First-principles data

When pyridine iodine monochloride [P-1, no. 2] is calculated with r²SCAN+rVV10, the C 2p orbital occupancy per atom is 2.6, the occupied C 2p band centre relative to the VBM is -5.93 eV, the H 1s orbital occupancy per atom is 0.6, the occupied H 1s band centre relative to the VBM is -7.04 eV, the N 2p orbital occupancy per atom is 3.1 and the occupied N 2p band centre relative to the VBM is -7.21 eV.